Calculated properties

With r²SCAN ΔSCF on r²SCAN+rVV10 geometries, we obtain for a C atom (in a molecule with no bond to the surface; bonded to 3 H and C; one of 2 alike) of intact adsorbed iPrOH on OH-terminated α-cristobalite SiO2(101) bearing 4.9 single Si–OH groups per square nanometer (adsorbed at an areal density of 0.61/nm²) (remark: its lab check passed, but had no case like this) a binding energy E_b of the carbon 1s level with respect to the vacuum level of the surface without adsorbates (calibrated to one measured line) of 290.71 eV.